DFT results

HSE06 on r²SCAN geometries gives an O atom (bonded to 1 In and 3 Zn; 3.27 Å from the defect) at an O vacancy holding one H (charge -1; as H on metal; the missing O was bonded to 1 In, 1 Ga and 1 Zn; nearest metals In at 1.7 Å, Ga at 1.8 Å, Zn at 2.1 Å, Zn at 2.8 Å and Ga at 3.1 Å) in a-InGaZnO4 obtained at a quenching rate of 3 K ps⁻¹ (remark: such values missed their lab check; a learned potential made the glass; metals trap two of the electrons, and in HSE06 such forms are almost never as stable as charge +1) a ¹⁷O quadrupole coupling C_Q (eQV_zz/h) of 2.93 MHz.